Computed values

Task: estimate the r2SCAN result for tetragonal SnIr2Hf2Te(112) (space group P-4m2) (remark: on (112), C next to Hf, H to Hf and Ir).
Answer: barrier to splitting gaseous CH4 in r2SCAN 0.25 eV, barrier to splitting adsorbed CH4 in r2SCAN 0.56 eV and transition-state energy for splitting CH4 in r2SCAN 0.25 eV

Q: What does r2SCAN give for cubic Ru2ScY(311) (space group Fm-3m) (remark: on (311), C next to Ru and Y, H to Ru)?
A: The barrier to splitting gaseous CH4 in r2SCAN is 0.11 eV, the barrier to splitting adsorbed CH4 in r2SCAN is 0.29 eV and the transition-state energy for splitting CH4 in r2SCAN is 0.11 eV.

Task: estimate the r2SCAN result for tetragonal Al4ThC4(130) (space group I4/m) (remark: on (130), C next to Th, H to C and Th).
Answer: barrier to splitting gaseous CH4 in r2SCAN 0.64 eV, barrier to splitting adsorbed CH4 in r2SCAN 0.80 eV and transition-state energy for splitting CH4 in r2SCAN 0.64 eV

Task: estimate the r2SCAN result for monoclinic Bi25RhMg24Li2Na26(010) (space group P2) (remark: on the first side of (010), next to Rh).
Answer: barrier to splitting gaseous CH4 in r2SCAN 0.30 eV, barrier to splitting adsorbed CH4 in r2SCAN 0.40 eV, transition-state energy for splitting CH4 in r2SCAN 0.30 eV and energy of CH4's fragments side by side in r2SCAN -0.99 eV

Q: What does r2SCAN give for the (01-13) surface of SrO (space group P-3m1) (remark: on (01−13), C next to Sr, H to O and Sr)?
A: The barrier to splitting gaseous CH4 in r2SCAN is 0.09 eV, the barrier to splitting adsorbed CH4 in r2SCAN is 0.33 eV and the transition-state energy for splitting CH4 in r2SCAN is 0.09 eV.

Q: What does r2SCAN give for orthorhombic Al2MgSiN4(110) (space group Pmn21) (remark: on (110), C nearest to Al, H to N)?
A: The barrier to splitting gaseous CH4 in r2SCAN is 0.43 eV, the barrier to splitting adsorbed CH4 in r2SCAN is 0.65 eV and the transition-state energy for splitting CH4 in r2SCAN is 0.43 eV.

Q: What does r2SCAN give for defect spinel Ti3Zn2O8(100) (remark: on (100), C next to Zn, H to O and Zn)?
A: The barrier to splitting gaseous CH4 in r2SCAN is 1.11 eV, the barrier to splitting adsorbed CH4 in r2SCAN is 1.28 eV and the transition-state energy for splitting CH4 in r2SCAN is 1.11 eV.

Q: What does r2SCAN give for the (211) surface of Ta4FeSi (space group P4/mcc) (remark: on (211), next to Ta)?
A: The barrier to splitting gaseous CH4 in r2SCAN is 0.20 eV, the barrier to splitting adsorbed CH4 in r2SCAN is 0.56 eV, the transition-state energy for splitting CH4 in r2SCAN is 0.20 eV and the energy of CH4's fragments side by side in r2SCAN is -0.89 eV.

Task: estimate the r2SCAN result for hexagonal Cu5IrCa6As6(11-22) (space group P-62m) (remark: on the IrCu2As3 side of (11−22), next to Ir).
Answer: barrier to splitting gaseous CH4 in r2SCAN 0.18 eV, barrier to splitting adsorbed CH4 in r2SCAN 0.35 eV and transition-state energy for splitting CH4 in r2SCAN 0.18 eV

Q: What does r2SCAN give for rhombohedral Rh3S8(10-11) (space group R-3) (remark: on the first side of (10−11), C next to Rh, H to Rh and S)?
A: The barrier to splitting gaseous CH4 in r2SCAN is 0.95 eV, the barrier to splitting adsorbed CH4 in r2SCAN is 1.05 eV and the transition-state energy for splitting CH4 in r2SCAN is 0.95 eV.

Q: What does r2SCAN give for monoclinic TaIn6Ni12Te12(010) (space group P21) (remark: on the TaTe3 side of (010), C next to Ta, H to Ni and Ta)?
A: The barrier to splitting gaseous CH4 in r2SCAN is 1.11 eV, the energy of CH4's fragments side by side in r2SCAN is 0.12 eV and the transition-state energy for splitting CH4 in r2SCAN is 1.11 eV.

Task: estimate the r2SCAN result for tetragonal AlGa2Hf(112) (space group I-4m2) (remark: on (112), next to Hf).
Answer: barrier to splitting gaseous CH4 in r2SCAN 0.82 eV, barrier to splitting adsorbed CH4 in r2SCAN 0.96 eV and transition-state energy for splitting CH4 in r2SCAN 0.82 eV